Calculated properties

D022 TaPd₃ [I4/mmm] by anisotropic Eliashberg theory in r2SCAN => T_c (anisotropic Eliashberg, r2SCAN) 0.0 K
monoclinic Cu₄Mg₂HfTiO₈ [C2] by r²SCAN => volume 11.9 Å³/atom
orthorhombic Ag₂GeS₃ [Cmc2₁] by r²SCAN => rigidity modulus 14 GPa, elastic modulus 40 GPa
orthorhombic BaFe₂Se₃ [Pmc2₁] by r²SCAN => magnetization M 0.00 μB/atom